r2SCAN gives a neutral Si vacancy (site 5 of 7) in Si7C4Ge3 in P1 (28-atom cell, from the pure elements) an E_f of 1.4 eV.